Calculated properties

rock-salt CdTe in Fm-3m by LDA → elastic stiffness coefficient c44 17.59 GPa, ν (Hill average) 0.321, longitudinal sound velocity v_l (polycrystalline) 3.661 km s⁻¹, S-wave velocity of the polycrystalline material 1.879 km s⁻¹, elastic Debye temperature θ_D 210.6 K [measured: CdTe (F-43m): Poisson's ratio = 0.4; CdTe (cubic, F-43m): Debye temperature = 160 K; CdTe (zincblende, F-43m): longitudinal speed of sound = 3.35 km/s, transverse speed of sound = 1.7 km/s (300 K)]
ScAlN2 in P3m1 by PET-MAD-S 1.6 (machine-learned potential) → elastic stiffness coefficient c44 69.89 GPa
BaSrHf₂O₆ in Amm2, #38 by SevenNet-l3i5+D3(BJ) (machine-learned potential) (remark: doubtful) → elastic stiffness coefficient c44 83.21 GPa, ν (Hill average) 0.249, longitudinal sound velocity v_l (polycrystalline) 6.159 km s⁻¹, S-wave velocity of the polycrystalline material 3.561 km s⁻¹, elastic Debye temperature θ_D 484.9 K
NiPd in P4/mmm, #123, P4/mmm order with 22% unlike pairs by MEAM (force field) → elastic stiffness coefficient c44 84.60 GPa, ν (Hill average) 0.343, longitudinal sound velocity v_l (polycrystalline) 5.109 km s⁻¹, S-wave velocity of the polycrystalline material 2.499 km s⁻¹, elastic Debye temperature θ_D 355.9 K